With HSE06 hybrid DFT, we obtain for Hg substituting for Al in In2GaAl2As5 [I-4m2] (1 in 6) a ΔE$_{sub}$ of 2.21 eV. Calculations on neutral B$_\text{i}$ in Cr3 W1 [P4/mmm, no. 123] (32-atom simulation cell) with r2SCAN meta-GGA (remark: doubtful) yield a DOS near E$_{F}$ (about ±0.4 eV) of 0.336 states/eV per atom, a spin polarisation of the electronic states near the Fermi level of -28.62 %, a total spin magnetic moment of the cell of 0.323 μ_B and a largest atomic spin magnetic moment of 2.506 μ_B. Calculations on CaB2N3H13 [P21/c] with DFT-LDA (remark: doubtful: it includes the strain energy of another functional's geometry) yield an E$_{form}$ of -0.65 eV/atom. Calculations on Ag$_\text{Cu}$ (site 1 of 5) in Au1 Bi3 Cu5 Sn3 [P3m1, no. 156] (site fraction 1/15) with AM05 yield a DOS near E$_{F}$ (about ±0.4 eV) of 0.394 states/eV per atom. Calculations on a neutral Pd vacancy (site 2 of 5) in WPd12In3 [P4/mmm] (32-atom cell, from the pure elements) with HSE06 hybrid DFT (remark: doubtful: it includes the strain energy of another functional's geometry) yield a defect formation energy of 1.51 eV. With r2SCAN meta-GGA, we obtain for the (0 1 0) surface plane of F2 Mn1 O1 [P2$_{1}$/c, no. 14] (4.9 Å slab) a magnetic moment per atom of 1.00 μB/atom. Calculations on Cd1 Pb2 Se3 [Immm, no. 71] with DFT (PBEsol) yield a compression modulus of 58 GPa. With AM05, we obtain for Cr3 Cu1 Te8 Ti1 [R3m, no. 160] (remark: doubtful: it includes the strain energy of another functional's geometry) a mixing energy relative to Ti$_{4}$CuTe$_{8}$ and Cr$_{4}$CuTe$_{8}$ in the F-43m structure of 3.828 meV per atom.